* MoAl (Cmmm), uniaxial [100] strain of +1.5%: r2SCAN lattice parameter a 3.328 Å, unit-cell edge length b 4.311 Å, unit-cell parameter c 4.237 Å, mass density 6.716 g cm⁻³, avg. NN distance rNN 2.694 Å, shortest Al–neighbor distance in the first coordination shell 2.694 Å
* CdPbO2 (P4/nmm): HSE03 calculated Eg (direct) 2.287 eV
* CaMg2Bi2 (P-3m1), ε_biax = +1% in the (0001) plane: PBEsol strain along the (0001) plane normal -0.683 %
* Cu4SiCO6 (C2), at 4 GPa: HSE03 calculated Eg (direct) 2.790 eV
* rock-salt YAs (Fm-3m), on the lattice of YP: PBE near-Fermi-level density of states (DOS, window half-width ≈ 0.2 eV) 0.116 states/eV per atom, unscreened plasma energy averaged over polarisation directions 2.680 eV, bulk resistivity × MFP, directional mean 51.70 10⁻¹⁶ Ω m²
* Sr2ZrRuO6 (P4/mmm): PBE bulk modulus B 158 GPa
* GeBi3InTe7 (P3m1), under an applied pressure of 1 GPa: HSE06@PBE calculated Eg (direct) 0.811 eV
* MoSSe, sheet: PBEsol (remark: doubtful) EA 4.50 eV
* Ti2Ag (I4/mmm), lattice fixed to that of Zr2Ag: PBEsol avg. NN distance rNN 2.970 Å, avg. NN distance at the Ti site (12 neighbors) 3.070 Å
* TaMoS2Se2 (P3m1), (0001) biaxial strain, ε∥ = +3%, ε⊥ = 0: rev-vdW-DF2 strain energy 25.66 meV atom⁻¹, half-trace of the in-plane stress tensor (compression negative) 6.425 GPa
* Mg2Zn2SSe3 (P3m1), ε_biax = -0.5% in the (0001) plane: PBEsol (remark: without LO-TO splitting) top zone-centre optical mode 342 cm^-1
* Mo3ReS8 (P-6m2): r²SCAN+D3(BJ)-ATM near-Fermi-level density of states (DOS, window half-width ≈ 0.4 eV) 0.205 states/eV per atom, spin polarization P close to the Fermi level 44.81 %, largest atomic spin magnetic moment 0.560 μB